ωB97M-V//r²SCAN+rVV10 run on OH-terminated α-cristobalite SiO₂(101), 4.9 single SiOH/nm², reaction Sn-O-H* + Hf(NMe2)4 → Sn-O-Hf(NMe2)3* + HNMe2 (next cycle's ligand exchange; following O-H* + SnCl4 → O-SnCl3* + HCl and then O-SnCl3* + H2O → O-SnCl2(OH)* + HCl and then O-SnCl2(OH)* + H2O → O-SnCl(OH)2* + HCl and then O-SnCl(OH)2* + H2O → O-Sn(OH)3* + HCl; the grafted Sn is bonded to one O and one OH of the surface), 1.63 nm² cell (remark: r2SCAN+rVV10 missed its lab check on barriers; a lower path may exist; other bonds change too) finished: activation barrier (from the adsorbed state) = 0.42 eV, transition-state energy (relative to the separated reactants) = -2.25 eV, reverse barrier (from the adsorbed products) = 1.06 eV, overall barrier (largest rise from any state to a later one, desorption included) = 1.66 eV
ωB97M-V//r²SCAN+rVV10 run on otherwise hydrogen-covered silicon (001)-(2×1) surface, reaction GeH3* → GeH* + H2(g) (elimination from an adsorbed fragment; the group's H leaves with one of its own H atoms) at the two atoms of one dimer (Si-GeH3 and Si-H), 2.36 nm² cell (remark: not checked against measurements; a higher saddle may lie on the way; the surface rearranged as it relaxed) finished: activation barrier = 1.85 eV, reverse barrier (from the adsorbed products) = 0.50 eV